Crystal & Space group & Theory & Result \\
\hline
C$_{11}$H$_{14}$O$_2$S & P2$_1$, no. 4 & r²SCAN+rVV10 shifted to the HSE06 gap & photon energy at which the direct absorption coefficient reaches 1 μm⁻¹ 5.12 eV; calculated E$_{onset}$ − E$_g$ 0.10 eV; photon energy at which the direct absorption coefficient reaches 10 μm⁻¹ 5.92 eV; optical absorption coefficient for vertical transitions at a wavelength of 589 nm 0.00 per μm; ideal PCE at 0.5 μm absorber thickness (direct transitions only) 0.0 % \\
La$_{12}$GaSi$_5$ & Immm, no. 71 & r2SCAN & volume 30 Å3/atom \\
Sc$_3$Zn$_2$Al$_4$ & C2/m, no. 12 & r2SCAN & V$_{zz}$(Zn) 4.35 ×10²¹ V/m²; asymmetry parameter η of the Zn EFG tensor 0.12; absolute value of the nuclear quadrupole coupling constant of zinc 12.8 MHz; frequency of the uppermost Zn NQR line 3.84 MHz \\
Ba$_2$CaCuSb$_2$F$_{14}$ & C2/c, no. 15 & r2SCAN & net spin moment 0.1 μ_B/atom \\
BaZnCm$_2$O$_5$ & I4/mcm, no. 140 & r2SCAN & electron density-of-states effective mass 1.5 mₑ; conduction-band effective DOS at 300 K 4.6e+19 cm⁻³; energy separation to the next conduction band of the same spin 0.41 eV; hole eff. mass 1.7 mₑ; hole DOS mass m$_{dh}$ 2.9 mₑ; effective density of states in the valence band at 300 K 1.2e+20 cm⁻³ \\
La2MgTe4 & I-42d & r²SCAN+rVV10 & V$_{zz}$(Mg) 1.92 ×10²¹ V/m²; asymmetry parameter η of the Mg EFG tensor 0.00; absolute value of the nuclear quadrupole coupling constant of magnesium 9.22 MHz; frequency of the uppermost Mg NQR line 2.77 MHz; V$_{zz}$(La) 8.18 ×10²¹ V/m²; asymmetry parameter η of the La EFG tensor 0.58 \\
Sc$_4$AuC$_2$ & Cmcm, no. 63 & r2SCAN & occupation n_3d per Sc atom 1.7; occupation n_5d per Au atom 9.6; E$_F$-referenced center of mass of the occupied Au 5d partial DOS -5.23 eV; occupation n_2p per C atom 3.5; E$_F$-referenced center of mass of the occupied C 2p partial DOS -1.94 eV \\
Sr$_3$YB$_{24}$ & Pmmm, no. 47 & r2SCAN & average Bader volume per Sr atom 16.5 Å³; average Bader volume per Y atom 15.4 Å³; average Bader volume per B atom 9.3 Å³ \\
K$_3$CoO$_2$ & Pnma, no. 62 & r2SCAN & B$_0$ 29 GPa \\
Li$_2$Pb$_3$NpS$_6$ & C2/m, no. 12 & r2SCAN & volume 24 Å3/atom \\
Ba2PdBi6 & P-3m1 & r²SCAN+rVV10 & hyperbolic bandwidth 0.00 eV; mean imaginary dielectric constant ε₂ due to interband transitions at wavelengths of 800 to 2500 nm 50 \\
layered LiCoO2 & R-3m & r²SCAN+U & electron density-of-states effective mass 6.2 mₑ; conduction-band effective DOS at 300 K 3.9e+20 cm⁻³; energy offset of the second conduction band from the first 0.50 eV; hole eff. mass 3.5 mₑ; hole DOS mass m$_{dh}$ 12 mₑ; effective density of states in the valence band at 300 K 1.1e+21 cm⁻³ \\
ScCuAg$_2$ & I$\bar{4}$m2, no. 119 & r2SCAN & E$_f$ -0.1 eV per atom \\
K$_3$NaMg$_2$Sn$_2$ & Pm, no. 6 & HSE06 & calculated minimum direct band gap 0.60 eV; calculated electronic band gap E$_g$ with SOC included 0.32 eV; calculated minimum vertical band gap in the presence of SOC 0.57 eV \\
Ti$_4$Ir$_3$Cu & Fmmm, no. 69 & r2SCAN & elastic shear modulus 65.3 GPa; Young's modulus E 178 GPa; Poisson coefficient 0.36; density 11.7 g/cm³; bulk modulus −V(∂P/∂V) 216 GPa; universal anisotropy index A^U 1.1 \\
LaPd$_6$Al & P4/mmm, no. 123 & r2SCAN & mean imaginary dielectric constant ε₂ due to interband transitions at wavelengths of 800 to 2500 nm 28 \\